DFT results

Task: estimate the optPBE-vdW result for Au (Im-3m).
Answer: density of states N(E) averaged over approximately EF ± 0.4 eV 0.291 states/eV per atom

Task: estimate the r²SCAN result for CeY₂In₃ (P4/mmm).
Answer: density of states N(E) averaged over approximately EF ± 0.4 eV 1.044 states/eV per atom, spin polarization ratio near the Fermi energy 39.95 % and highest spin magnetic moment among all atomic sites 1.189 μ_B

Q: What does OFR2 give for Mg9CdAu6 (P-6) (close pair)?
A: The density of states N(E) averaged over approximately EF ± 0.4 eV is 0.327 states/eV per atom.

Q: What does GGA-PBEsol give for the Mg_Cu defect in CaCuO₂ (P4/mmm) (25% Mg)?
A: The density of states N(E) averaged over approximately EF ± 0.4 eV is 0.149 states/eV per atom.

Q: What does r²SCAN give for the neutral Va_Zr defect in Zr₂VNi₃ (R-3m) (24-atom cell)?
A: The density of states N(E) averaged over approximately EF ± 0.4 eV is 1.004 states/eV per atom, the spin polarization ratio near the Fermi energy is 10.86 %, the net spin magnetic moment per cell is 6.851 μ_B and the highest spin magnetic moment among all atomic sites is 1.366 μ_B.

Q: What does r2SCAN+SOC give for the Ag_Au defect (next to 8 Au and 4 Mo) in MoNiAu₂ (P4mm) (1 in 16) (remark: doubtful: the cells may differ in a second way, such as a distortion that only some of them made, so their differences needn't come from the stated change)?
A: The density of states N(E) averaged over approximately EF ± 0.4 eV is 0.622 states/eV per atom.

Q: What does SCAN give for the B_C defect in Cr₂₃C₆ (Fm-3m) (1 in 6)?
A: The density of states N(E) averaged over approximately EF ± 0.4 eV is 0.775 states/eV per atom.

Q: What does SOGGA give for GaSn₇Si₆Ge₁₀ (P1) (far pair) (remark: doubtful)?
A: The density of states N(E) averaged over approximately EF ± 0.4 eV is 0.126 states/eV per atom.